Computed values

Ga<sub>7</sub>P<sub>2</sub>As<sub>2</sub>Sb<sub>3</sub> in Cm, Sb<sub>P</sub>[0] center (site 2 of 2), 28 atoms per supercell, pure elements as reference / PET-OMat-S (machine-learned potential) / E<sub>form</sub>: 0.52 eV
Sn<sub>3</sub>GeO<sub>5</sub> in P2<sub>1</sub>, V<sub>Sn</sub>[0] center (site 3 of 3), 36 atoms per supercell, pure elements as reference / DFT (PBEsol) (remark: doubtful: the cell isn't fully relaxed) / E<sub>form</sub>: 2.27 eV
SnGe<sub>4</sub>SSe<sub>4</sub> in Cm, V<sub>Se</sub>[0] center (site 4 of 4), 30 atoms per supercell, pure elements as reference / SevenNet-0 (machine-learned potential) (remark: doubtful: it relaxed to a cell whose proportions differ from the given one's by over 8%) / E<sub>form</sub>: 1.27 eV
HfSn<sub>3</sub>O<sub>8</sub> in P2, Cu<sub>i</sub>[0] center, 24 atoms per supercell, pure elements as reference / r2SCAN meta-GGA / E<sub>form</sub>: 4.28 eV
copper germanide in P6<sub>3</sub>/mmc, N<sub>i</sub>[0] center, Cu-rich environment, 24 atoms per supercell / r2SCAN meta-GGA / E<sub>form</sub>: 2.43 eV
CaAg2AlS4 in I-42m, neutral Ag vacancy, 32-atom cell, from the pure elements / rMS-RPBEl (remark: doubtful: it includes the strain energy of another functional's geometry) / E<sub>form</sub>: 0.31 eV
CoNi<sub>4</sub>Si<sub>10</sub> in C2/m, Co<sub>Si</sub>[0] center (site 1 of 5), 45 atoms per supercell, pure elements as reference / r2SCAN meta-GGA / E<sub>form</sub>: 0.33 eV
Ba<sub>2</sub>Au<sub>3</sub>Cu in Fmmm, V<sub>Ba</sub>[0] center (next to 10 Au and 2 Cu), 36 atoms per supercell, pure elements as reference / DFT (PBEsol) / E<sub>form</sub>: 3.27 eV